DFT results

formula; case; theory; isotropic hyperfine parameter A_iso of ¹⁴N [MHz]; ¹⁴N anisotropic hyperfine constant b (A∥ = a + 2b) [MHz]; e²Qq/h (¹⁴N) [MHz]; site spin magnetisation (Voronoi-cell integration) [electrons]
beta-trisilicon tetranitride; Si vacancy defect (VSi), charge 0, spin 1, about Cs symmetry, nucleus: N with 3 Si at 1.77 Å, 3.14 Å from the atom with the most spin; DD-PBE0 on HSE06 geometries; 1.52; 0.88; -2.54; 0.032